formula	symmetry	functional	V/N [A^3/atom]
Pb2 S1 Se1 Te2 Zn2	Pm	PBEsol	27.9